Simulation summary

Pd12InSn3 (P4/mmm)
functional: DFT-r2SCAN
formation energy per atom: -0.5 eV per atom

PdCrTeO6 (P42nm)
functional: DFT-r2SCAN
formation energy per atom: -1.3 eV per atom

Al2FeIr2ZnZr3 (Amm2)
functional: DFT-r2SCAN
formation energy per atom: -0.7 eV per atom

InMn5Pd6 (P2/m)
functional: DFT-r2SCAN
formation energy per atom: -0.5 eV per atom

Bi2PSeSr6 (P21/c)
functional: r2SCAN+rVV10
formation energy per atom: -1.3 eV per atom

AlCeKS4 (P21/m)
functional: r2SCAN+rVV10
formation energy per atom: -1.7 eV per atom

Ca2Au4ZnGe3 (P-4m2)
functional: DFT-r2SCAN
formation energy per atom: -0.5 eV per atom

CSc2TiZn (P4/mmm)
functional: DFT-r2SCAN
formation energy per atom: -0.5 eV per atom

Li3S8Tm3Zr (R-3m)
functional: DFT-r2SCAN
formation energy per atom: -2.1 eV per atom

AgNbS4Tl2 (Fddd)
functional: r2SCAN+rVV10
formation energy per atom: -0.7 eV per atom

Ag3Ni3O8Pt (C2/m)
functional: r2SCAN+U
formation energy per atom: -0.7 eV per atom

BaRh2Ge2 (P21/c)
functional: DFT-r2SCAN
formation energy per atom: -0.8 eV per atom